* Mg3WN4 (Pmn21), (120) surface: r2SCAN meta-GGA surface energy 1.34 J/m²
* (411)-oriented alpha-Ta$_{5}$Si$_{3}$ surface (No. 140): r2SCAN meta-GGA surface energy 2.60 J/m²
* skutterudite Ge$_{3}$Ir$_{2}$S$_{3}$: r2SCAN meta-GGA shear modulus 87 GPa, Young's modulus 215 GPa
* YAl2 (Fd-3m), (111) surface: r2SCAN meta-GGA surface energy 1.39 J/m²
* In$_{7}$GaAs$_{8}$ (No. 216): r2SCAN+rVV10 magnetic moment 0.00 μB per atom
* ZnMnTi2O6 (R3): r2SCAN+U with the gap of HSE06, with independent particles film's extinction coefficient k at 248 nm 0.39, film's refractive index n at 248 nm 2.74
* ScSbO$_{4}$ (No. 65): r2SCAN+rVV10 shear modulus 100 GPa, Young's modulus 257 GPa
* (132)-oriented Mg$_{7}$Pt$_{2}$Au$_{2}$ surface (No. 44): r2SCAN meta-GGA surface energy 1.05 J/m²
* X1-La$_{2}$SiO$_{5}$: r2SCAN meta-GGA lattice thermal conductivity along a at 600 K by the Boltzmann equation in r2SCAN 1.83 W/(m K), lattice thermal conductivity along b at 600 K by the Boltzmann equation in r2SCAN 1.67 W/(m K), lattice thermal conductivity along c at 600 K by the Boltzmann equation in r2SCAN 2.00 W/(m K), free path beyond which half of the heat is carried at 600 K by the Boltzmann equation in r2SCAN 14.5 nm, mean lattice thermal conductivity with one isotope of each element at 600 K by the Boltzmann equation in r2SCAN 1.87 W/(m K), share of the heat-carrying phonons' scattering that is by four-phonon collisions at 600 K by the Boltzmann equation in r2SCAN 10.1 %
* Cu$_{2}$CdSiTe$_{2}$Se$_{2}$ (No. 42): r2SCAN+rVV10 theoretical least direct gap 0.58 eV
* Ni$_{3}$RhSi$_{4}$ (No. 6): r2SCAN meta-GGA shear modulus 85 GPa, Young's modulus 221 GPa
* PbTe$_{3}$ (No. 11): r2SCAN+rVV10 shear modulus 14 GPa, Young's modulus 34 GPa